Si–H oxidation in SiH(SiH$_3$)$_2$–H (Si cluster model) by Br$_2$(aq), oxidation by a one-step mechanism, 1 mol dm⁻³ etchant, 3 explicit water molecules added by PBE0-D3(BJ)/SMD//B3LYP-D4 (remark: this method missed its lab check; rough, as its top isn't a saddle) → Gibbs energy barrier at 25 °C (largest rise from the reactants or any minimum reached first) 36.5 kJ/mol, log10 of the Eyring rate per bond in s⁻¹ (25 °C, 1 mol/L of etchant) 6.4
MgO in Fm-3m, Os on Mg's site, in its lowest form at each charge by r²SCAN (remark: the supercell may bias an open shell's anisotropy; not checked against measurements) → slope of the formation energy with tensile biaxial strain in the (001) plane (charge +1, Fermi level at the valence band top, minimum over orientations) -48 meV/%, slope of the formation energy with tensile biaxial strain in the (001) plane (charge +1, Fermi level at the valence band top, maximum over orientations) -23 meV/%, slope of the formation energy with tensile strain under uniaxial stress along [110] (charge +1, Fermi level at the valence band top, minimum over orientations) -23 meV/%, slope of the formation energy with tensile strain under uniaxial stress along [110] (charge +1, Fermi level at the valence band top, maximum over orientations) -11 meV/%
dissociation of adsorbed AlH$_2$(N(CH$_3$)$_3$) into adsorbed AlH$_2$ and adsorbed N(CH$_3$)$_3$ on Cu(111) by harmonic transition-state theory on r2SCAN+rVV10//rev-vdW-DF2 (remark: the same calculation in rev-vdW-DF2 missed its lab check on barriers) → log10 of the forward rate constant in s⁻¹ (200 °C) 5.1, log10 of the forward rate constant in s⁻¹ (300 °C) 6.6, log10 of the forward rate constant in s⁻¹ (400 °C) 7.6, log10 of the backward rate constant in s⁻¹ (300 °C, per site at unit coverages) 9.0
β-silicon nitride in No. 176, C at an interstitial site, net magnetization 1 μB (q = -1), 0 μB (q = -2), metastable geometry for q = -1 by HSE06 (remark: from an extrapolated curve; such barriers missed their lab check, and real ones can be far lower) → classical capture barrier from the configuration-coordinate curves (hole capture at charge -2) 0.88 eV
O-vacancy defect in low-density a-InGaZnO$_4$ (5.24 g cm⁻³), number of atoms: 168, sample index: 3, Fermi level: CBM, reference: ½O$_2$ by HSE06 (remark: a learned potential made the glass; not checked against measurements; corrected for the glass's own relaxation) → formation energy at the most stable site (charge +2) 1.84 eV
the gas-phase oxidative addition Rh(C2H4)(acac) + SiH2Cl2 → RhH(SiHCl2)(C2H4)(acac), acac: acetylacetonate by ωB97X-D3(BJ) (remark: the bond is only partly broken in the product) → Si-H distance (broken bond, in the product) 1.86 Å, Si-H Mayer bond order (broken bond, in the product) 0.33, Rh-Si distance (new bond in the product) 2.23 Å, Rh-Si Mayer bond order (new bond in the product) 0.92, Rh-H distance (new bond in the product) 1.57 Å, Rh-H Mayer bond order (new bond in the product) 0.65
(Sc, Ta) co-doped TiO$_2$ in the α-PbO$_2$ structure (1 Sc and 1 Ta on Ti sites per 16 f.u.), energetically preferred among sampled configurations, mechanically free, P1 structure by r2SCAN+rVV10 (remark: not checked against measurements; the α-PbO2-type cell's phonons weren't tested) → shortest lattice constant 4.565 Å, middle lattice constant 4.917 Å, longest lattice constant 5.521 Å, volume per formula unit 30.98 Å³, largest displacement from an ideal site 0.17 Å
interstitially incorporated Na in amorphous ZrSiO$_4$, charge state +1, averaged over the lowest-energy site in each cell by r²SCAN (remark: a learned potential made the glass) → Bader charge of Na 0.91 e, net spin moment 0 μB
lithium- and vanadium-codoped wurtzite AlN, with 4.17% and 4.17% of cation sites occupied, respectively, unstressed single-domain crystal, disorder represented by a single Al$_{44}$Li$_2$V$_2$N$_{48}$ quasirandom cell by LDA (remark: not checked against measurements) → elastic constant C11 365 GPa, elastic constant C12 140 GPa, elastic constant C13 113 GPa, elastic constant C33 324 GPa, elastic constant C44 107 GPa
Hg$_2$Pt in No. 123, r²SCAN geometry by r2SCAN + spin-orbit coupling + Boltzmann transport with a constant mean free path (remark: the same calculation in r2SCAN missed its lab check; the lattice has imaginary phonons at 295 K in one or more functionals; the mean Hall coefficient's sign depends on the scattering that is assumed) → ordinary weak-field Hall coefficient at 295 K (negative if electron-like) (field along a) 0.708 ×10⁻¹⁰ m³/C, ordinary weak-field Hall coefficient at 295 K (negative if electron-like) (field along c) 0.553 ×10⁻¹⁰ m³/C, ordinary weak-field Hall coefficient at 295 K (negative if electron-like) (averaged over directions) 0.656 ×10⁻¹⁰ m³/C
cubic antiperovskite AuCa$_3$N, r²SCAN geometry by r2SCAN + spin-orbit coupling → product ρλ of resistivity and mean free path (constant mean free path) 28.1 ×10⁻¹⁶ Ω m²
C solute at the CSL-matched Ir(111)‖Ti(0001) interface, area per solute 1.02 nm², surface cell ratio 16:13, relative rotation 13.9°, residual Ti strain 2.7% / 2.7% by RPBE (remark: the same calculation in r2SCAN missed its lab check; an idealized interface, with no sites tried inside the Ti; the interface's composition is only metastable; a lower structure may exist; the conductor would break within itself first) → Rice-Wang change in the work of separation per solute atom (negative if embrittling) (solute on the Ir fracture surface) -0.09 eV
missing O atom near the interface of an Al$_2$O$_3$ film on GaN(0001), N-face (000$\bar{1}$) GaN/a-Al$_2$O$_3$ interface 2, site 1.1 Å into the Al$_2$O$_3$, bonded to 3 Al by HSE06 (remark: one site in one model; a nearby site is lower; a lower state of another sort isn't counted; a lower structure may be missing; this method missed its lab check; includes rebonding) → vertical level above valence band of GaN (charge +2 to +1) 3.24 eV, relaxation energy after the vertical transition (charge +2 to +1) 2.01 eV, vertical level above valence band of GaN (charge +1 to +2) 0.57 eV, relaxation energy after the vertical transition (charge +1 to +2) 0.66 eV, mass-weighted displacement ΔQ between the charge states (+2/+1) 11.3 amu^½ Å
clean (10$\bar{1}$0) surface of wurtzite ZnO, Hf atom (in C9H24HfN3; bonded to 3 N, and to 2 O of the surface) of the adsorbed product of the step Hf(NEtMe)4 → Hf(NEtMe)3* + NEtMe*, at a coverage of 0.75/nm² by PBEsol ΔSCF on r2SCAN+rVV10 geometries (remark: not checked against measurements; the product may have lower forms; less sure for a transition metal in a compound) → core-level Hf 4f7/2 binding-energy shift (relative to Hf bonded to 4 N in gaseous Hf(NEtMe)4) 0.99 eV
XeF$_2$ on monoclinic HfO$_2$(001) after fluorination to 7.6 bridging F per square nanometre, molecular adsorption, coverage 0.95 nm⁻² by rev-vdW-DF2//r2SCAN+rVV10 (remark: not checked against measurements; one of several forms of this termination; the surface is metastable, as it has a lower form; at best metastable, as a reacted form is lower in r2SCAN+rVV10) → adsorption energy (negative if bound) -0.87 eV
a-InZnO (In:Zn = 1:2), O atom (neighbours Zn at 1.94 Å (which has 4 O), Zn at 1.95 Å (4 O), Zn at 2.02 Å (4 O), In at 2.30 Å (4 O); 3.5 Å from the defect) at an O vacancy (charge +1; the missing O was bonded to 1 In and 3 Zn; nearest metals In at 2.2 Å, Zn at 2.4 Å, Zn at 2.5 Å, Zn at 2.6 Å and Zn at 3.3 Å) by HSE06 on r2SCAN geometries (remark: a learned potential made the glass; the structure isn't a minimum in HSE06; it may ionize in a larger cell; this form is never the stable one in HSE06) → net s spin on the atom (in its PAW sphere) 0.008 electrons, net p spin on the atom (in its PAW sphere) 0.062 electrons
a-InZnO (In:Zn = 1:5), Zn atom (bonded to 5 O at 1.97 to 2.40 Å), no defects, quench #2 by LAK on r2SCAN geometries (remark: such values missed their lab check; a learned potential made the glass) → quadrupole coupling C_Q of ⁶⁷Zn 9.5 MHz
TiN/o-Hf$_{0.5}$Zr$_{0.5}$O$_2$/TiN stack in short circuit ((001)-oriented Pca2_1 film, Ti-terminated (111) electrodes), thickness 8 cation planes, ordered alloy, NaCl-type TiN strained to the film, abrupt single-domain model, cubic fluorite as the polarization reference, top interface with 1/2 additional N per outermost cation, polarization up (toward the top) by TASK on r2SCAN+rVV10 geometries (remark: the same calculation in HSE06 missed its lab check; a band edge is near the Fermi level in r2SCAN+rVV10, so carriers may spill into the film) → electron barrier (interface that the polarization points away from) 1.03 eV, electron barrier (interface that the polarization points toward) 0.27 eV, hole barrier (interface that the polarization points away from) 4.28 eV, hole barrier (interface that the polarization points toward) 5.04 eV
the rock-salt TiN(001) / L12 Al3Sc(111) junction, listed from the bottom up, matched at 10:3 surface cells, strained by up to 1.8%, close-packed rows parallel by r²SCAN (remark: an idealized interface) → interlayer spacing (between the lower TiN and the upper Al3Sc) 2.55 Å, shortest N-Al distance (between the lower TiN and the upper Al3Sc) 2.06 Å, shortest N-Sc distance (between the lower TiN and the upper Al3Sc) 2.33 Å, shortest Ti-Al distance (between the lower TiN and the upper Al3Sc) 2.83 Å, shortest Ti-Sc distance (between the lower TiN and the upper Al3Sc) 3.04 Å
cluster of 2 Ta atoms on freestanding single-layer MoS$_2$ with one S vacancy per 16 top-layer S sites, most favorable adsorption geometry found, cluster unreacted with the surface by HSE06+D3(BJ)//r2SCAN+rVV10 (remark: the same calculation in r2SCAN+rVV10 missed its lab check; rests on an intact structure that is metastable against reacting with the surface; the flat form isn't level) → binding energy per atom against free atoms (positive if bound) 5.96 eV
NiAl (nickel monoaluminide) in No. 221, free-standing (110) slab, 3.04 nm thick,, 15 atomic layers thick, top surface covered by an ordered fluorine overlayer at 8.6 atoms nm⁻² by RPBE on rescaled r2SCAN geometries (remark: this method missed its lab check on elements' work functions) → work function (mean of the top and bottom faces) 4.88 eV
TiFCl⁺ formation from gas-phase TiF$_2$Cl (e⁻ + TiF$_2$Cl → TiFCl⁺ + F + 2e⁻) by PBE0-D3(BJ)//ωB97X-D3(BJ) (remark: not checked against measurements; an electronic state is unsure) → thermochemical threshold energy at 0 K 14.07 eV
7 atomic planes of Ti-terminated cubic (rock-salt) TiN(111) sandwiched between two bcc Mo(110) electrodes, bottom layer first, 10, 9 and 10 surface cells matched in that order, strain at most 0.9%, close-packed rows parallel by GGA-PBEsol (remark: the same calculation in r2SCAN missed its lab check; an idealized interface) → work of adhesion (between the TiN and the upper Mo) 5.21 J/m²
zinc-blende GaAs in F-43m, vacancy of As next to interstitial H, charge +1, spin 1/2, about Cs symmetry, nucleus: As with 4 Ga at 2.44 to 2.46 Å, 2.46 Å from the atom with the most spin by r2SCAN on HSE06 geometries (remark: this charge is never the stable one; the isotropic part lacks core polarization; in a test radical the isotropic part was over 25% off the all-electron value) → isotropic ⁷⁵As hyperfine coupling a 120 MHz, axial ⁷⁵As hyperfine coupling b (A∥ = a + 2b) 22.9 MHz
elementary step CH$_3$NH* → CH$_2$NH* + H* at the Si/Ti-terminated (0001) surface of Ti$_5$Si$_3$ by harmonic transition-state theory on optB88-vdW//rev-vdW-DF2 (remark: the same calculation in rev-vdW-DF2 missed its lab check on barriers; the program warned about an electronic state) → log10 of the forward rate constant in s⁻¹ (200 °C) 4.8, log10 of the forward rate constant in s⁻¹ (300 °C) 6.1, log10 of the forward rate constant in s⁻¹ (400 °C) 7.1, log10 of the backward rate constant in s⁻¹ (300 °C, per site at unit coverages) -2.1
amorphous InGaZnO_x (In/Ga/Zn molar ratio 1/3/6), Ga atom (bonded to 4 O; 3.97 Å from the defect) at interstitial H (charge +1; as a hydroxyl; nearest metals Zn at 2.5 Å, Zn at 2.5 Å, Zn at 2.5 Å, In at 2.6 Å and Zn at 3.1 Å) by r²SCAN (remark: not checked against measurements; a learned potential made the glass; without the cell's charged background, about 0.2 eV higher per unit of positive charge; with the core hole its sign may differ) → initial-state Ga 1s binding-energy shift (relative to its element's mean in the defect-free film) 0.07 eV, initial-state Ga 1s binding-energy shift (relative to the same atom without the defect) 0.08 eV
gaseous SbO, name: antimony monoxide by B2GP-PLYP-D3(BJ)//ωB97X-D3(BJ) (remark: not checked against measurements) → vertical ionization energy 7.91 eV, adiabatic ionization energy 7.97 eV, vertical electron affinity 1.28 eV, adiabatic electron affinity 1.42 eV, anion vertical detachment energy 1.39 eV
reaction Ti(N(CH3)2)4* → Ti(CH3NCH2)(N(CH3)2)3* + H* on Si-terminated C54-TiSi2(111) precovered with 8.8 Si per nm², surface cell area 1.82 nm² by RPBE//rev-vdW-DF2 (remark: the barrier may be far too high, as the path may not begin at the reactant's lowest pose; the search may have missed a lower arrangement of the layer; the clean surface was searched harder than the layer; it binds differently on the clean surface) → energy of the transition state less that on the clean surface, both relative to the gas -0.54 eV
Ni$_2$SrGe in No. 194 by RPBE (remark: not checked against measurements) → electron-phonon coupling constant λ 0.307, transport electron-phonon coupling constant λ_tr (along a) 0.298, transport electron-phonon coupling constant λ_tr (along c) 0.281, logarithmic average phonon energy ω_log 13.2 meV
germanium-I, B at an interstitial site, defect charge +1, concentration 1e20 cm⁻³, carrier-phonon scattering not included by HSE06 (partly with r2SCAN force constants) + T-matrix and Boltzmann transport (remark: the same calculation in r2SCAN missed its lab check on dopants that give free carriers; from a small supercell, whose images affect the defect strongly) → lattice thermal conductivity at 200 K 69.1 W/(m K), lattice thermal conductivity at 400 K 35.1 W/(m K), lattice thermal conductivity at 600 K 24.0 W/(m K)
C dangling bond back-bonded to three Si atoms near the Al$_2$O$_3$/4H-SiC(0001) interface, 1.0 Å into the 4H-SiC from interface 2, the C face, (000-1), of 4H-SiC against Al2O3, total charge 0, reaction: among the atoms of C• + H2, a step that breaks C-H and Al-H and forms C-H, Al-H and Al-H by HSE06 + transition-state theory with a kT/h prefactor (remark: one path at one site in one model; a more direct path may be much lower; the dangling bond's spin starts on another atom; an end point may not be fully relaxed; more than one step, with one saddle converged; this method missed its lab check) → log10 of the zero-point-corrected reverse rate per second (at 125 °C) 4.0, log10 of the zero-point-corrected reverse rate per second (at 400 °C) 7.9
α-cristobalite SiO2(101) with 4.9 single silanols per nm², etch step (*O)SiF3 + HBr(g) → *OH + SiBrF3(g) (HBr breaking the last Si-O back bond; once the site has reacted with 2 HF), 1.63 nm² cell by r2SCAN+rVV10 (remark: this method missed its lab check on barriers; a higher saddle may lie on the way; the saddle covers only a later part of the step) → activation barrier (from the start of the path) 1.33 eV, transition-state energy (relative to the separated reactants) 0.91 eV, overall barrier (largest rise from any state to a later one, desorption included) 1.33 eV